Computed values

Q: What does r2SCAN molecular dynamics give for one impact of a neutral 50 eV Ar atom on Si(100)-(2×1), with one Cl on each dimer atom (incident at 55° from the normal, on a line that passes 1.76 Å from Cl 1.9 Å above the top and 0.50 Å from Cl 1.9 Å above the top, slab at 0 K, depths below the host's highest atom, negative above it) (remark: one trajectory, not a mean)?
A: The potential energy change at 162.7 fs is 26.73 eV and the potential energy change at 414.7 fs is 17.09 eV.

Task: estimate the r2SCAN molecular dynamics result for one impact of a neutral 4 eV Xe atom on bare Pt(111) (incident at 45° from the normal, on a line that passes 1.34 Å from Pt at the top and 1.03 Å from Pt at the top, slab at 0 K, depths below the host's highest atom, negative above it) (remark: one trajectory, not a mean).
Answer: potential energy change at 166.1 fs 1.72 eV, potential energy change at 172.1 fs 1.70 eV, potential energy change at 250.1 fs 1.22 eV, potential energy change at 286.1 fs 1.27 eV, potential energy change at 322.1 fs 1.03 eV and potential energy change at 394.1 fs 0.43 eV